Calculated properties

Task: estimate the DLPNO-CCSD(T)/CBS//B3LYP-D4 plus ωB97M-V/SMD solvation result for the wet-etch step in which liquid water breaks the Si-H bond of the silicon model cluster Si(SiH₃)F₂-H (3 further explicit waters, in pure water, associative path) (remark: this method missed its lab check).
Answer: Gibbs energy barrier at 25 °C (largest rise from the reactants or any minimum reached first) 74.6 kJ/mol and log10 of the Eyring rate per bond in s⁻¹ (25 °C, in pure water) -0.3

Q: What does LC-ωPBE-D3(BJ)/SMD//B3LYP-D4 give for the reaction of water with GeH(GeH₃)F-H (a cluster model for germanium) that breaks the Ge-H bond in aqueous solution (3 further explicit waters, in pure water, associative path) (remark: this method missed its lab check; ωB97M-V's barriers for Ge and SiGe are far above those from measured etch rates)?
A: The Gibbs energy barrier at 25 °C (largest rise from the reactants or any minimum reached first) is 140.1 kJ/mol and the log10 of the Eyring rate per bond in s⁻¹ (25 °C, in pure water) is -11.8.

Task: estimate the ωB97M-V/C-PCM//B3LYP-D4 result for Si–N bond cleavage by aqueous HF₂⁻ in the silicon nitride cluster model Si(OH)₃-N(SiH₃)₂ (3 further explicit waters, etchant at 1 mol/L, an alternative to the lowest path found, associative path) (remark: this method missed its lab check; ωB97M-V's Si-N barriers are far below those from measured etch rates).
Answer: Gibbs energy barrier at 25 °C (largest rise from the reactants or any minimum reached first) 72.1 kJ/mol

Q: What does PBE0-D3(BJ)/SMD//B3LYP-D4 give for the aqueous cleavage of the Si-N bond of Si(OH)3-N(SiH3)2 (a cluster model of silicon nitride) by HF with H3O⁺ (3 further explicit waters, etchant at 1 mol/L, its parts already together, associative path) (remark: this method missed its lab check; ωB97M-V's Si-N barriers are far below those from measured etch rates)?
A: The Gibbs energy barrier at 25 °C (largest rise from the reactants or any minimum reached first) is 60.2 kJ/mol and the log10 of the Eyring rate per bond in s⁻¹ (25 °C, 1 mol/L of preassociated etchant) is 2.3.